First-principles data

Co5Ni (space group P-62m, hexagonal), (10-11) facet, terminated by half a layer of Co over Co, Co and Ni
functional: DFT-r2SCAN
Co surface-atom displacement along the outward normal, referenced to the slab center: -0.16 angstrom

Cu2ZrIn (space group Fm-3m, cubic), (1 0 0) facet, terminated by half a layer of Cu over ZrIn
functional: DFT-r2SCAN
Cu surface-atom displacement along the outward normal, referenced to the slab center: -0.22 angstrom

Cs2SrV4O12 (space group P4/mmm, tetragonal), (0 0 1) facet, terminated by half a layer of Cs2Sr over 4 O
functional: DFT-r2SCAN
Sr surface-atom displacement along the outward normal, referenced to the slab center: -2.00 angstrom

Al8O5(BO4)(BO3)3 (space group C2/m), (100) surface, ending in O (out of 3 O) over O (out of AlO5), half a plane of Al, O, AlO4 (out of AlO5), 2 O (out of 3 O) and B
functional: DFT-r2SCAN
O surface-atom displacement along the outward normal, referenced to the slab center: -0.16 angstrom

orthorhombic CsReO4, (0 1 1) facet, terminated by Cs over O
functional: DFT-r2SCAN
Cs surface-atom displacement along the outward normal, referenced to the slab center: -0.26 angstrom

antifluorite Rb2Se, (1 1 0) facet, terminated by Rb2Se over Rb2Se
functional: r2SCAN+rVV10
Rb surface-atom displacement along the outward normal, referenced to the slab center: 0.01 angstrom
Se surface-atom displacement along the outward normal, referenced to the slab center: -0.16 angstrom

Hf6CoGa2 (space group P-62m, hexagonal), (10-10) facet, terminated by Hf over Ga
functional: DFT-r2SCAN
Hf surface-atom displacement along the outward normal, referenced to the slab center: -0.09 angstrom

Ta3SiN (space group Cmcm), (100) surface, ending in Ta3SiN over Ta3SiN
functional: DFT-r2SCAN
Ta surface-atom displacement along the outward normal, referenced to the slab center: -0.15 angstrom
Si surface-atom displacement along the outward normal, referenced to the slab center: 0.25 angstrom
N surface-atom displacement along the outward normal, referenced to the slab center: -0.17 angstrom

delafossite LuAgO2 (space group R-3m, rhombohedral), (01-15) facet, terminated by half a layer of Ag over O
functional: DFT-r2SCAN
Ag surface-atom displacement along the outward normal, referenced to the slab center: -0.83 angstrom

Cs3BiO3 (space group P213, cubic), (1 1 0) facet, terminated by O over CsO2
functional: r2SCAN+rVV10
O surface-atom displacement along the outward normal, referenced to the slab center: -0.35 angstrom

ScAlGe (space group Cmcm, orthorhombic), (1 3 0) facet, terminated by Ge over Sc
functional: DFT-r2SCAN
Ge surface-atom displacement along the outward normal, referenced to the slab center: 0.05 angstrom

Sr2ZnSbN (space group P21/m, monoclinic), (0 0 1) facet, terminated by Sr over Sb
functional: r2SCAN+rVV10
Sr surface-atom displacement along the outward normal, referenced to the slab center: -0.14 angstrom